First-principles data

When the SiHCl adsorbate on Mo(321) is calculated with rev-vdW-DF2, the total net Bader charge summed over the adsorbate atoms is -0.61 e, the adsorption-induced work function change at a coverage of one adsorbate per 1.11 nm² is 0.34 eV and the wavenumber of the stiffest harmonic adsorbate mode is 1392 1/cm.

We ran rev-vdW-DF2 on CH2C(CH)CH2O adsorbed on Ru(10-15) and found that its total net Bader charge summed over the adsorbate atoms is -1.10 e, its adsorption-induced work function change at a coverage of one adsorbate per 1.35 nm² is -0.29 eV and its wavenumber of the stiffest harmonic adsorbate mode is 3015 1/cm.

We ran r2SCAN+rVV10 on Al(OMe)3 adsorbed on α-cristobalite SiO2(101) with 4.9 single silanols per nm² (molecularly adsorbed at 0.61 per nm²) and found that its q$_{ads}$ (Bader, net) is 0.08 e and its vacuum-level change caused by the adsorbate is 0.00 eV.

When COOH adsorbed on Ir(111) is calculated with rev-vdW-DF2, the total net Bader charge summed over the adsorbate atoms is -0.24 e, the adsorption-induced work function change at a coverage of one adsorbate per 1.03 nm² is -0.10 eV and the wavenumber of the stiffest harmonic adsorbate mode is 3569 1/cm.

We ran rev-vdW-DF2 on Rh(cyclo[CCHCHCHCH])(CO)$_2$* on the Rh(111) surface (remark: a ligand is bound by another atom than usual) and found that its total net Bader charge summed over the adsorbate atoms is -0.59 e, its adsorption-induced work function change at a coverage of one adsorbate per 1.57 nm² is -0.33 eV and its wavenumber of the stiffest harmonic adsorbate mode is 3099 1/cm.

We ran r2SCAN+rVV10 on AlCl3 on the Si(100)-(2×1):Br surface, one Br on every dimer atom (molecular adsorbate, areal density 0.85 nm⁻²) and found that its q$_{ads}$ (Bader, net) is -0.01 e and its vacuum-level change caused by the adsorbate is 0.75 eV.

When C$_2$H$_6$ adsorbed on the hydroxylated monoclinic HfO$_2$ (-111) surface (2.3 terminal OH/nm² and 2.3 bridging OH/nm²) (molecularly adsorbed at 0.76 per nm²) is calculated with r2SCAN+rVV10, the q$_{ads}$ (Bader, net) is 0.00 e and the vacuum-level change caused by the adsorbate is -0.12 eV.

We ran r2SCAN+rVV10 on pyrrole adsorbed on bare α-Al2O3(0001) (molecularly adsorbed at 0.73 per nm²) and found that its q$_{ads}$ (Bader, net) is 0.04 e and its vacuum-level change caused by the adsorbate is -0.20 eV.